Task: estimate the r2SCAN result for an In atom (neighbours O at 2.07, 2.09, 2.10 and 2.23 Å; H at 1.95 Å; nearest metal In at 3.11 Å; 1.95 Å from the defect) at interstitial H (charge -1; as H on metal; nearest metals In at 2.0 Å, In at 2.0 Å, Zn at 2.8 Å, In at 2.9 Å and In at 3.8 Å) in amorphous In-Zn-O with In:Zn = 1:1 (remark: such values missed their lab check, which had only other elements; a learned potential made the glass; usually not the lowest form at this charge).
Answer: C_Q(¹¹⁵In) -154 MHz and asymmetry η_Q of the quadrupole coupling tensor 0.69

Task: estimate the HSE06 result for P on Si's site in β-Si3N4 (P63/m) (charge 0, spin 1/2, about C1 symmetry, nucleus: N with 1 P at 1.67 Å and 2 Si at 1.74 to 1.76 Å, 1.67 Å from the atom with the most spin) (remark: this charge is never the stable one).
Answer: ¹⁴N isotropic hyperfine coupling constant 64.5 MHz, nitrogen-14 anisotropic hyperfine parameter (A∥ − a)/2 3.34 MHz, ¹⁴N nuclear quadrupole coupling constant -2.50 MHz, asymmetry of the EFG tensor 0.71, local spin population from Voronoi analysis 0.096 electrons and s-orbital spin population in the atom's PAW sphere 0.020 electrons

Q: What does r2SCAN+rVV10 give for the reaction O-SiH(NMe2)2* + O3 → O-SiH(NMe2)(NMeCH2-OOOH)* (oxidant's insertion; following O-H* + SiH(NMe2)3 → O-SiH(NMe2)2* + HNMe2; the grafted Si is bonded to one O of the surface) on OH-terminated α-cristobalite SiO2(101), 4.9 single SiOH/nm² (A = 1.63 nm² per surface cell) (remark: not checked against measurements; an electron probably moves on adsorption; the surface has already gained unpaired spins)?
A: The adsorption energy prior to reaction, negative for binding is -0.55 eV.

Task: estimate the rev-vdW-DF2 result for the reaction Al(Cp)* → Al* + (Cp)* on Al/Sc-terminated Al3Sc(111) (remark: this method missed its lab check).
Answer: barrier height from the adsorbed reactant to the transition state 0.36 eV and saddle-point energy with respect to the gaseous reactant -1.34 eV

Q: What does optB88-vdW//r2SCAN+rVV10 give for trimethylgallium adsorbed on a full inhibitor layer of aniline (bound by aniline + OH* → C6H6N* + H2O; 4.5 per nm²), less one molecule per cell, on amorphous Al2O3 with 7.2 OH per nm² (1.11 nm² cell) (remark: not checked against measurements; one patch of a glass that a learned potential made; the slab has a lower form)?
A: The molecular ΔE_ads (negative for binding) is -1.02 eV.

Task: estimate the r2SCAN + Landauer transport result for Ag solute at the (10-11)[1-210] STGB in hcp Ru (substitutional at Ru site, 1.52 solute atoms/nm²) (remark: this method missed its lab check on pure metals' clean boundaries; may not be converged).
Answer: solute-induced increase in specific grain boundary resistance 0.138 fΩ m², AR 0.422 fΩ m², mean reflection coefficient for electrons 40.7 % and Landauer–Büttiker conductance per unit area 0.9635 ×10¹⁵ S/m²

Q: What does detailed balance with unit sticking on RPBE//rev-vdW-DF2 give for Zn(N(CH3)2)(C2H5) adsorbed on Mo(110) (remark: the same calculation in rev-vdW-DF2 missed its lab check on binding energies)?
A: The log10 k_des (s⁻¹) at 200 °C is 3.4, the log10 k_des (s⁻¹) at 300 °C is 5.8 and the log10 k_des (s⁻¹) at 400 °C is 7.5.

Q: What does HISS give for a Si vacancy near the interface of SiO2 on the polar faces of 4H-SiC (6.4 Å into the 4H-SiC from interface 2, the C face, (000-1), of 4H-SiC against SiO2, at a site bonded to 4 C, Fermi level at the VBM of 4H-SiC, against Si) (remark: one site in one model; not checked against measurements)?
A: The defect formation energy in charge state -1 is 10.04 eV, the defect formation energy in charge state -2 is 12.85 eV, the defect formation energy in charge state -3 is 15.98 eV and the defect formation energy in charge state -4 is 19.61 eV.

Q: What does r2SCAN give for an In atom (with a share of the trapped electrons; neighbours O at 2.11, 2.14, 2.26 and 2.27 Å; nearest metal In at 3.11 Å; 1.75 Å from the defect) at an O vacancy holding one H (charge -1; as H on metal; the missing O was bonded to 4 In; nearest metals In at 1.7 Å, In at 1.9 Å, In at 2.2 Å, In at 3.1 Å and In at 3.7 Å) in amorphous InGaZnO_x (In/Ga/Zn molar ratio 10/1/1) (remark: such values missed their lab check, which had only other elements; a learned potential made the glass; it may ionize in a larger cell; metals trap two of the electrons, and in HSE06 such forms are almost never as stable as charge +1)?
A: The C_Q(¹¹⁵In) is 317 MHz and the asymmetry η_Q of the quadrupole coupling tensor is 0.71.

Q: What does r2SCAN+rVV10 give for the etch step *Hf + *OH + HF(g) → *Hf-F + H2O(g) (HF turning OH into H2O) on hydroxylated monoclinic HfO2(001), with 7.6 bridging OH per nm² (1.06 nm² cell) (remark: not checked against measurements; a better way to the gas may need less)?
A: The desorption energy of the product molecule is 0.67 eV.

Task: estimate the r2SCAN result for one additional F atom incorporated in an amorphous MoN matrix (averaged over structural models, ZPE neglected) (remark: not checked against measurements; a most stable site has a host atom moved to another place, and a lower one may have been missed; a learned potential made the glass).
Answer: solution energy per atom at the most stable site relative to F2 gas -3.35 eV

Q: What does r2SCAN give for Si-terminated MnP-type NiSi(001) with 7.8 O atoms per nm², deposited at random and annealed (ensemble average of 2 samples, bulk truncated with the top layer 0.59 Å above the next (Ni) layer, lateral cell area 103 Å²) (remark: the bare face reconstructs in this cell)?
A: The average interfacial Ni-O bond length (added atoms to substrate) is 2.03 Å and the average interfacial Si-O bond length (added atoms to substrate) is 1.65 Å.